Simulation summary

rVV10 predicts that NiPS4 in C2/m has a density of electronic states g(E) within roughly 0.4 eV on either side of the Fermi level of 0.388 states/eV per atom, a spin polarization ratio near the Fermi energy of 38.51 % and a largest local spin magnetic moment μ_spin of 0.579 μ_B.
vdW-DF-cx gives HfGeO4 in Cmmm, orthorhombic (remark: doubtful: it includes the strain energy of another functional's geometry) an enthalpy of formation of -2.63 eV/atom.
PBE gives FeCoB2 (iron cobalt boride) in P2_1/m, monoclinic (+0.8% biaxial strain in the (001) plane) a total magnetic moment per atom of 0.26 Bohr magnetons per atom.
PET-OMat-S (machine-learned potential) predicts that AlIn6As4Sb3 in R3m, rhombohedral (+1% biaxial strain in the (0001) plane) has a cell volume per atom of 32.1 Å³/atom.
TASK gives MgLu2O4 (magnesium lutetium oxide) in I4/mmm, tetragonal (at 6 GPa) a theoretical electronic band gap of 5.07 eV.
PET-OMat-S (machine-learned potential) predicts that Ni3Pd3GeSi2 in P-6, hexagonal has an enthalpy of formation of -0.57 eV/atom.
PBEsol gives Al2Ti4CN in P-3m1, trigonal an electronic DOS g(E_F) of 0.497 states/eV per atom.
PBE predicts that SrCdO2 (strontium cadmium oxide) in R-3m, rhombohedral (on the lattice of SrCaO2) has a bulk modulus of 86 GPa.
rigid-ion Morse (force field) gives BaSrTi2O6 (barium strontium titanium oxide) in P4/mmm, tetragonal (+0.8% uniaxial strain along [001]) a cell volume per atom of 12.5 Å³/atom.
PET-OMat-S (machine-learned potential) predicts that ZrTi2N3 (zirconium titanium nitride) in Cmcm, orthorhombic has a bulk modulus of 250 GPa.
SevenNet-l3i5 (machine-learned potential) gives YGaSi (yttrium gallium silicide) in P-62m, hexagonal a lowest zone-center optical phonon frequency (negative if imaginary) of -49.76 cm⁻¹.
PBE predicts that Te2MoO9 in Cmmm, orthorhombic (remark: doubtful: the gap is so narrow that the bands may be inverted) has an average electron effective mass of 0.35 m_0.